Simulation summary

Q: What does r2SCAN+SOC give for Ta2Nb4Mo5W [I4/mmm]?
A: The formation enthalpy is -0.14 eV atom⁻¹.

Q: What does MS0 give for chalcopyrite copper indium diselenide (remark: doubtful: it includes the strain energy of another functional's geometry)?
A: The formation enthalpy is -0.42 eV atom⁻¹.
Experiment gives it a formation enthalpy of -200 kJ/mol.

Q: What does PET-OMAD-S (machine-learned potential) give for V3Zn6Al2Ga [C2/m] (at 4 GPa)?
A: The wavenumber of the lowest-lying optical phonon at the Brillouin zone centre (negative if imaginary) is 120.1 1/cm.

Task: estimate the DD-RSH-CAM result for NbS2F2 [P-1] (at 1 GPa).
Answer: calculated minimum direct band gap 3.545 eV

Task: estimate the PBEsol result for Ti2CSb [P63/mmc].
Answer: formation enthalpy -0.79 eV atom⁻¹

Task: estimate the rev-vdW-DF2 result for ReMo2S5Te [Cm] (remark: doubtful: the cell and its end members may not have kept one structure).
Answer: formation energy referenced to the Cm phases of Mo3S5Te and Re3S5Te 4.232 meV/atom

Q: What does PBEsol give for TaNbWAg3 [Pm]?
A: The wavenumber of the lowest-lying optical phonon at the Brillouin zone centre (negative if imaginary) is 30.28 1/cm.

Q: What does MACE-MPA-0 (machine-learned potential) give for LaTi2Al4 [I4/mmm] (remark: without LO-TO splitting)?
A: The highest-frequency Γ mode without LO–TO splitting is 267 1/cm.

Q: What does HSE06 give for α′-Ag3In (+3.6% shear strain between [110] and [001])?
A: The calculated Eg is 0.00 eV.

Task: estimate the r2SCAN result for LaCuP [P63/mmc].
Answer: formation enthalpy -1.13 eV atom⁻¹

Q: What does PBEsol give for CrRu3 [Pm-3m]?
A: The volume is 12.9 Å^3/atom.

Q: What does LDA give for Ca8SnGeP2 [I4/mmm]?
A: The formation enthalpy is -0.80 eV atom⁻¹.